a mean-field microkinetic model on optB88-vdW//rev-vdW-DF2 (worse than guessing on published processes) gives thermal ALD of Mo on Mo(110) using MoOF4 and CH3OH (doses: 10 Pa for 2 s then 100 Pa for 10 s, with 5 s purges) (remark: this model missed its lab check; saturation is unsure, as dense layers rebuild the surface; no growth of Mo, with solid MoO2 favoured; that may be false, as this functional puts deposition too far uphill) a net areal density of Mo atoms added per cycle at 100 °C of 0.00 atoms/nm² and a net areal density of Mo atoms added per cycle at 200 °C of 0.00 atoms/nm².